Computed values

V7Pd (I4/mmm); PET-OMAD-S (machine-learned potential); energy of formation -0.09 eV/atom